r2SCAN meta-GGA predicts that monoclinic Sr₄CeHfO₈ in P2/m has a mean Bader basin volume (Sr) of 16.7 Å³, a mean Bader basin volume (Ce) of 15.7 Å³, a mean Bader basin volume (Hf) of 10.7 Å³ and a mean Bader basin volume (O) of 15.6 Å³.
r2SCAN meta-GGA predicts that trigonal KSeO₃F in P3̄m1 has a mean Bader charge (K) of 0.91 e, a mean Bader charge (Se) of 2.98 e, a mean Bader charge (O) of -1.08 e and a mean Bader charge (F) of -0.65 e.
r²SCAN+U+rVV10 gives monoclinic CsKMn₂Br₆ in C2/c an electrons per atom (filled shells, Cs 5p) of 6.0, a band centre from the valence band top (filled shells, Cs 5p) of -6.58 eV, an electrons per atom (filled shells, K 3p) of 6.0, a band centre from the valence band top (filled shells, K 3p) of -11.61 eV, an electrons per atom (filled shells, Mn 3d) of 5.2 and a band centre from the valence band top (filled shells, Mn 3d) of -2.73 eV.
r2SCAN meta-GGA gives monoclinic Y₆N₅ in C2/m a plasma frequency of 2.95 eV, a rms Fermi velocity of 5.41 ×10⁵ m/s, a resistivity times mean free path of 31.3 ×10⁻¹⁶ Ω m², a lowest plasma frequency of 2.79 eV, a highest plasma frequency of 3.22 eV and a resistivity times mean free path along best axis of 26.1 ×10⁻¹⁶ Ω m².